Calculated properties

ZnIn2Cl8 (C2/m) by r2SCAN+rVV10 shifted to the HSE06 gap -> direct absorption onset at α = 1 μm⁻¹ 4.59 eV, calculated optical absorption onset relative to E_g 0.32 eV, direct absorption onset at α = 10 μm⁻¹ 6.08 eV, direct absorption coefficient at 589 nm 0.00 per μm, ideal solar cell efficiency for a 0.5 μm thick absorber with direct absorption only 0.0 %
Li2Sr4Al2Ta2ON8 (P21/c) by r2SCAN shifted to the HSE06 gap -> direct absorption onset at α = 1 μm⁻¹ 4.21 eV, calculated optical absorption onset relative to E_g 0.45 eV, direct absorption onset at α = 10 μm⁻¹ 4.42 eV, direct absorption coefficient at 589 nm 0.00 per μm, ideal solar cell efficiency for a 0.5 μm thick absorber with direct absorption only 0.0 %
C22H24O8 (P-1) by r2SCAN+rVV10 shifted to the HSE06 gap -> direct absorption onset at α = 1 μm⁻¹ 4.17 eV, calculated optical absorption onset relative to E_g 0.08 eV, direct absorption onset at α = 10 μm⁻¹ 4.34 eV, direct absorption coefficient at 589 nm 0.00 per μm, ideal solar cell efficiency for a 0.5 μm thick absorber with direct absorption only 0.0 %
Li10ZnP4S16 (P1) by r2SCAN shifted to the HSE06 gap -> direct absorption onset at α = 1 μm⁻¹ 4.12 eV, calculated optical absorption onset relative to E_g 0.29 eV, direct absorption onset at α = 10 μm⁻¹ 4.84 eV, direct absorption coefficient at 589 nm 0.00 per μm, ideal solar cell efficiency for a 0.5 μm thick absorber with direct absorption only 0.0 %
CaMgZn2O4 (I-42m) by r2SCAN shifted to the HSE06 gap -> direct absorption onset at α = 1 μm⁻¹ 3.71 eV, calculated optical absorption onset relative to E_g 0.10 eV, direct absorption onset at α = 10 μm⁻¹ 4.38 eV, direct absorption coefficient at 589 nm 0.00 per μm, ideal solar cell efficiency for a 0.5 μm thick absorber with direct absorption only 0.5 %
BaNiCr2O8 (R-3) by r2SCAN+U shifted to the HSE06 gap -> direct absorption onset at α = 1 μm⁻¹ 3.75 eV, calculated optical absorption onset relative to E_g 0.06 eV, direct absorption onset at α = 10 μm⁻¹ 3.81 eV, direct absorption coefficient at 589 nm 0.00 per μm, ideal solar cell efficiency for a 0.5 μm thick absorber with direct absorption only 0.4 %
Dion–Jacobson layered perovskite rubidium calcium niobate by r2SCAN shifted to the HSE06 gap -> direct absorption onset at α = 1 μm⁻¹ 4.22 eV, calculated optical absorption onset relative to E_g 1.21 eV, direct absorption onset at α = 10 μm⁻¹ 5.15 eV, direct absorption coefficient at 589 nm 0.00 per μm, ideal solar cell efficiency for a 0.5 μm thick absorber with direct absorption only 0.0 %
Cs2CoS2 (Ibam) by r2SCAN+rVV10 shifted to the HSE06 gap -> direct absorption onset at α = 1 μm⁻¹ 3.50 eV, calculated optical absorption onset relative to E_g 0.06 eV, direct absorption onset at α = 10 μm⁻¹ 3.55 eV, direct absorption coefficient at 589 nm 0.00 per μm, ideal solar cell efficiency for a 0.5 μm thick absorber with direct absorption only 1.2 %